Simulation summary

SiH4* → SiH3* + H* step on NiSi(111) with Ni/Si termination and a dmap precoverage of 1.9 nm⁻², 1.54 nm² cell, dmap: 1-dimethylamino-2-propoxide by harmonic transition-state theory on optB88-vdW//rev-vdW-DF2 (remark: the same calculation in rev-vdW-DF2 missed its lab check on clean surfaces' barriers; the layer rearranges into a lower form than its reference; the layer has a lower arrangement that the search missed) => lg(k_rev/s⁻¹) at 300 °C, site-normalised, unit coverages -0.8